Computed values

| Crystal | Symmetry | Method | Bulk modulus [GPa] |
|---|---|---|---|
| Ba6HgSn3Ta2O18 | I4/m, No. 87 | r2SCAN | 142 |
| SrHf(BO3)2 | R-3, No. 148 | r2SCAN | 112 |
| FeTe2 | Pa-3 | r2SCAN | 36 |
| SrPdF4 | I4/mcm | r2SCAN | 73 |